GaAsS4 in P21/c was studied in r²SCAN+rVV10 shifted to the HSE06 gap, where its energy at which direct absorption first reaches 1 per micrometre equals 3.20 eV, its calculated blueshift of the absorption onset from the bandgap equals 0.41 eV, its energy at which direct absorption first reaches 10 per micrometre equals 3.50 eV, its α at 589 nm (direct transitions only) equals 0.00 per μm and its maximum theoretical PV efficiency for a 0.5-micrometer-thick absorber (direct absorption only) equals 2.9 %.

Within DFT-r2SCAN, CuZn2SeO6 in C2/c is found to have a distance to the convex hull of 74 meV per atom, an energy of cohesion of 3.67 eV per atom and a ρ of 5.77 g/cm3.

the strontium magnesium titanium oxide SrMg30TiO32 in P4/mmm was studied in r²SCAN+U, where its average Sr Bader charge equals 1.46 e, its average Mg Bader charge equals 1.74 e, its average Ti Bader charge equals 1.50 e and its average O Bader charge equals -1.73 e.

Within DFT-r2SCAN, PtZn2 intermetallic in Cmcm is found to have a bulk modulus K of 156 GPa.